Computed values

Sc3As2S [P-3m1], (10-10) surface, 6.5 Å film by optPBE-vdW => work function 3.96 eV
Sr2Ag [C2/m], (001) surface, 22.5 Å film by PBEsol => work function 2.58 eV
MgPt3O8 [R-3m], sheet, 2 layers by rVV10 (remark: doubtful) => work function 7.52 eV
ZrPo [P63/mmc], (10-10) surface, 16.3 Å film by BEEF-vdW => work function 3.80 eV
L21 TiCo₂Si, (110) surface, t_film = 4.0 Å by vdW-DF2 => work function 4.37 eV
TaPtSe5 [Cmcm], sheet, 1 layer by N12-SX => work function 5.51 eV
2H-NbTe2 [P63/mmc], sheet, 2 layers by BEEF-vdW => work function 5.32 eV
Cr₂PdTe₆, free-standing 2D crystal by optPBE-vdW => work function 5.19 eV
AuCu₅Sn₆ [P3̄1m], (112̄0) surface, t_film = 7.2 Å by BLYP => work function 3.76 eV
ZrNi₄P₂ [P4₂/mnm], (001) surface, t_film = 3.5 Å by LDA => work function 4.77 eV
V₅Mo₄ [I4/mmm], (110) surface, t_film = 12.9 Å by optPBE-vdW => work function 4.79 eV
SrSnS₂F [P4/nmm], (100) surface, t_film = 5.8 Å by r2SCAN+SOC => work function 4.95 eV
Au₅Zn₂Al₂ [C2/m], (010) surface, t_film = 4.4 Å by r2SCAN => work function 4.63 eV
Ag2Cu7 [I4/mmm], (001) surface, 15.2 Å film by HSE06 (remark: doubtful) => work function 4.21 eV
Pd₂AsTe [P6̄m2], (112̄0) surface, t_film = 9.9 Å by WC => work function 4.76 eV
Ti₆MoCo₅ [Cmmm], (010) surface, t_film = 6.3 Å by r2SCAN+rVV10 => work function 4.40 eV
Ti₂VC [P6₃/mmc], (112̄0) surface, t_film = 7.3 Å by r2SCAN+rVV10 => work function 3.39 eV
Sr₆RhSb₂, (101̄0)-oriented slab, thickness t ≈ 8 Å (ordered-cell indices), Ba substitution at the outermost Sr sites by PBEsol+D3(BJ)-ATM => work function 2.26 eV
Sr3CaZn2, (110) film, about 8 Å thick, with Y for the outermost Ca by r2SCAN => work function 2.76 eV
HfCuZn [P-62m], (10-10) surface, 17.5 Å film by vdW-DF3-opt2 => work function 4.19 eV
CoGa₃ [P4₂/mnm], (100) surface, t_film = 12.4 Å by MS2 => work function 4.55 eV
Ir₂InGa [P4/mmm], (110) surface, t_film = 10.5 Å by HSE12s+SOC => work function 4.79 eV
Nb₄W₃ [R3̄m], (0001) surface, t_film = 13.0 Å by r2SCAN+SOC => work function 4.18 eV
PdBiAs [P213], (001) surface, 6.3 Å film by HSE06 => work function 4.44 eV